Q: What does PBE give for NbCo2Al [P4/mmm] (remark: without LO-TO splitting)?
A: The top optical phonon is 336 cm-1.

Task: estimate the PBE+D3 result for Sb-site Zn in AgSbI4 [P3m1] (sublattice concentration 1/4) (remark: doubtful: the average over energy may be far from the value at the Fermi level itself, and can even change the other way).
Answer: density of states within about 0.4 eV of the Fermi level 0.482 states/eV per atom

Q: What does PBEsol give for the (010) surface plane of AuLi3S2 [Ibam] (d_slab = 16.9 Å)?
A: The mean distance to the nearest neighbour is 2.391 Å, the distance between the film's outermost nuclei is 15.56 Å and the shortest distance between two atoms is 2.324 Å.

Task: estimate the rev-vdW-DF2 result for GeSb2Se4 [R3m].
Answer: volume 26.0 Å³/atom

Q: What does r2SCAN give for the (110) surface plane of full-Heusler SnCo2Ti (d_slab = 8.5 Å) (remark: doubtful)?
A: The work function is 4.41 eV.

Q: What does LDA give for ordered Mg0.875Zn0.125S [Cmmm]?
A: The computed widest gap near the Fermi level is 1.566 eV and the computed gap between filled and empty levels is 1.566 eV.

Q: What does PBEsol give for a neutral P vacancy (site 3 of 6) in Al5InGa2P6As2 [P1] (32-atom cell) (remark: doubtful)?
A: The net spin moment of the cell is 0.333 μB and the largest spin moment on one atom is 0.035 μB.

Q: What does PBEsol give for the (110) surface of Heusler FeCo2In [Fm-3m] (6.2 Å film)?
A: The surface energy is 1.94 J/m2.

Task: estimate the r2SCAN+rVV10 result for Al2NiRh [P4/mmm].
Answer: density of states within about 0.2 eV of the Fermi level 0.405 states/eV per atom and mean Fermi velocity 4.715 10⁵ m/s

Task: estimate the WC result for the (010) surface of Sc3Al2N5 [Immm] (8.8 Å film).
Answer: ionization energy 3.75 eV

Q: What does WC give for the (010) surface of Ti2TaMo3 [Cmmm] (4.6 Å film) (remark: doubtful: it includes the strain energy of another functional's geometry)?
A: The surface energy is 2.71 J/m2.

Task: estimate the WC result for a (110) surface slab of CuCl (ca. 9 Å thick).
Answer: electron affinity 4.07 eV

Task: estimate the PBE result for the (10-10) surface plane of anti-NiAs-type NbN (d_slab = 10.3 Å).
Answer: mean distance to the nearest neighbour 2.165 Å, distance between the film's outermost nuclei 9.065 Å and shortest distance between two atoms 2.129 Å

Task: estimate the SevenNet-0 (machine-learned potential) result for the (11-20) surface plane of ordered Ga0.6In0.4Sb [R3m] (d_slab = 6.7 Å).
Answer: surface energy 0.33 J/m2

Q: What does PBE give for the (001) surface plane of Sn2Ni3Ag2 [C2/m] (d_slab = 15.2 Å)?
A: The work function is 4.23 eV.

Q: What does PBEsol give for a neutral O monovacancy (site 4 of 4) in Ti3Sr2BaO9 [P4/mmm] (simulation box of 30 atoms)?
A: The mean outward shift of the defect site's first shell of neighbours is 0.092 Å and the largest shift of a host atom is 0.167 Å.